First-principles data

| Formula | Functional | Remark | Result |
|---|---|---|---|
| H at an interstitial site in amorphous Ga-Zn oxide (Ga:Zn = 1:1 at. ratio) | r2SCAN + transition-state theory | a learned potential made the glass; the activation energy is too high, to judge by measurements | standard deviation over samples of the activation energy of the defect's diffusivity (charge +1, 100 to 400 °C) 0.11 eV |
| O-vacancy defect in a-In-Ga-Zn-O of metal composition In:Ga:Zn = 2:1:3 (atomic) | HSE06 (relaxed in HSE06) + transition-state theory with r2SCAN prefactors | a learned potential made the glass; not checked against measurements | standard deviation over samples of the activation energy of the defect's diffusivity (charge +2, 100 to 400 °C) 0.29 eV |
| O-vacancy defect in low-density a-InGaZnO4 (5.53 g cm⁻³) | HSE06 (relaxed in HSE06) + transition-state theory with r2SCAN prefactors | a learned potential made the glass; not checked against measurements | standard deviation over samples of the activation energy of the defect's diffusivity (charge +2, 100 to 400 °C) 0.16 eV |
| H at an interstitial site in amorphous In-Zn oxide (In:Zn = 1:3 at. ratio) | HISS + transition-state theory with r2SCAN prefactors | a learned potential made the glass; the activation energy is too high, to judge by measurements | standard deviation over samples of the activation energy of the defect's diffusivity (charge +1, 100 to 400 °C) 0.17 eV |